Calculated properties

| Crystal | Symmetry | System | Theory | Remark | Result | experimental value |
|---|---|---|---|---|---|---|
| HfSn4Se10 | P-3m1, No. 164 | -0.75% biaxial strain parallel to (0001) | rev-vdW-DF2 | - | V/N 25.9 Å³/atom | - |
| Cu2Au3Sn | Cmmm, No. 65 | - | r²SCAN | - | bulk modulus K 128 GPa | - |
| Ti2NbAl5 | I4/mmm, No. 139 | - | BEEF-vdW | doubtful: it includes the strain energy of another functional's geometry | formation energy per atom -0.40 eV atom⁻¹ | - |
| TaTiCo3Cu | R3m, No. 160 | +0.8% axial strain in the [0001] direction | HISS+SOC | - | V/N 12.3 Å³/atom | - |
| CuAl8 | I4/mmm, No. 139 | - | HSE12s | - | computed energy band gap 0.00 eV | - |
| PbGe14Si | P3m1 | at 1 GPa | HSE06 | - | D(E) averaged from about 0.4 eV below to about 0.4 eV above EF 0.074 states/eV per atom | - |
| SbAlAs2 | P3m1, No. 156 | - | PBEsol | without LO-TO splitting | highest-frequency Γ mode without LO–TO splitting 379 cm⁻¹ | - |
| HfAg | P4/nmm, No. 129 | - | SevenNet-l3i5 (machine-learned potential) | - | bulk modulus K 114 GPa | - |
| NiPd2Fe | P4/mmm, No. 123 | +1% biaxial strain parallel to (001) | LDA | - | D(E) averaged from about 0.2 eV below to about 0.2 eV above EF 0.890 states/eV per atom; mean Fermi speed 2.671 10⁵ m/s; spin polarization near EF -66.17 %; largest single-site spin moment (m_max) 3.019 Bohr magnetons; MCA energy (positive for easy-axis anisotropy) -0.064 meV/atom; K_MCA (> 0 for an easy axis) -0.784 MJ/m³ | - |
| BaPdZn3 | Pm-3m, No. 221 | at p = 6 GPa | r²SCAN | - | D(E) averaged from about 0.2 eV below to about 0.2 eV above EF 0.450 states/eV per atom | - |
| Ag2FeCuP2O8 | P-4 | -1.5% uniaxial strain along [001] | PBEsol | - | net spin moment 0.36 μ_B/atom | - |
| NaGaCl3Br | Cc, No. 9 | - | optB86b-vdW | doubtful: it includes the strain energy of another functional's geometry | total-energy difference E − E(ordered P1) -0.976 meV/atom | - |
| iron monosilicide | Pm-3m, No. 221 | - | RPA@PBEsol | doubtful: it includes the strain energy of another functional's geometry | formation energy per atom -0.29 eV atom⁻¹ | FeSi (P213): formation enthalpy -18.38 kcal/mol (298 K) |
| InGaSSe | P6_3mc, No. 186 | - | r2SCAN+D3(BJ) | - | formation energy per atom -0.67 eV atom⁻¹ | - |
| CaAuAs | P-62m, No. 189 | - | HSE06 | - | computed energy band gap 0.00 eV | - |
| Mn2GeCl6 | C2/m, No. 12 | - | HISS | - | orientationally averaged effective hole mass (harmonic average) 1.507 mₑ; largest single-site spin moment (m_max) 4.645 Bohr magnetons | - |